* Mg$_{2}$La$_{4}$IrRh$_{5}$Ga$_{8}$ (space group No. 42): r2SCAN (remark: doubtful: the cells may differ in a second way, such as a distortion that only some of them made, so their differences needn't come from the stated change) density of electronic states g(E) within roughly 0.4 eV on either side of the Fermi level 0.664 states/eV per atom
* SrRh$_{2}$P$_{2}$ (space group No. 139), neutral phosphorus interstitial, 25-site supercell: PBEsol density of electronic states g(E) within roughly 0.4 eV on either side of the Fermi level 0.632 states/eV per atom